Computed values

Calculations on Sr2TcO4 in #139 with r²SCAN yield an energy of formation of -2.6 eV/atom.
With r²SCAN+D4, we obtain for La3SbO3F3 in #166 an energy of formation of -3.7 eV/atom.
Calculations on AgHgOBr in #51 with r²SCAN+rVV10 yield an energy of formation of -0.4 eV/atom.
With r²SCAN+U+rVV10, we obtain for CsMnTiBr6 in #156 an energy of formation of -1.5 eV/atom.
With r²SCANh, we obtain for NaScS2 in #166 an energy of formation of -2.1 eV/atom.
Calculations on sanguite (KCuCl3) in P21/c with r²SCAN+rVV10 yield an energy of formation of -1.4 eV/atom. Measurements on KCuCl3 (P21/c) find a formation enthalpy of -667 kJ/mol (single crystal, 298.15 K).
With GGA-PBEsol, we obtain for IrOsO4 in #47 an energy of formation of -0.9 eV/atom.
Calculations on NbMoBe4 in P-3m1 with r²SCAN yield an energy of formation of -0.3 eV/atom.